Calculated properties

Within r2SCAN on r2SCAN+rVV10 geometries, a free-standing (011) film of 8 cation layers cut from polar orthorhombic (Pca21) HfO2 (polar axis c, with 5 H2O taken up on each face per 37 Å² cell) (remark: not checked against measurements) is found to have an energy of the crystal that it was cut from relative to the bulk monoclinic (P21/c) phase of 61.7 meV per cation.